DFT results

When Ag2Al2Se3Te [C2] is calculated with r2SCAN+D3(BJ)-ATM, the theoretical smallest direct gap is 1.694 eV.

We ran LDA on InB3P2As2 [Amm2] and found that its density of states within about 0.2 eV of the Fermi level is 0.050 states/eV per atom.

We ran PBEsol on Rb₃SeO₄H [P-43m, cubic] and found that its formation energy is -1.17 eV per atom.

When Mg3NiO4 [Pm-3m] (+3% uniaxial strain along [110], other dimensions held) is calculated with PBEsol, the net magnetic moment is 0.00 μB per atom.

When SrPb₃O₄ [I4mm, tetragonal] is calculated with r2SCAN+rVV10, the formation energy is -1.64 eV per atom.

When V₂Mo [Fmmm, orthorhombic] is calculated with r2SCAN, the lattice constant a is 3.054 Å, the lattice constant b is 4.401 Å, the lattice constant c is 12.52 Å, the density is 7.808 g/cm³ and the mean distance to the nearest neighbour is 2.551 Å.

We ran SevenNet-l3i5+D3(BJ) (machine-learned potential) on TiP₂O₆F₂ [P-3m1, trigonal] (+1.5% biaxial strain in the (0001) plane) (remark: without LO-TO splitting) and found that its highest zone-center phonon frequency is 1102 cm⁻¹.

When RhGe₂ [Fm-3m, cubic] (on the lattice of RhSn2) is calculated with PBEsol, the density of states within about 0.2 eV of the Fermi level is 0.518 states/eV per atom and the mean Fermi velocity is 6.487 10⁵ m/s.

We ran r2SCAN+D3(BJ) on In3BP4 [R3m] (on the lattice of Ga3BP4) and found that its density of states within about 0.2 eV of the Fermi level is 0.023 states/eV per atom.

When Cd3Zn3SeOTe4 [Cm] is calculated with PBEsol, the highest zone-centre vibration of the computed cell is 426.4 cm⁻¹.

We ran r2SCAN on chalcopyrite MgSnP₂ (remark: without LO-TO splitting) and found that its highest zone-center phonon frequency is 366 cm⁻¹.

When MoWO5 [I4mm] is calculated with PBEsol+DMFT, the theoretical band gap is 0.00 eV.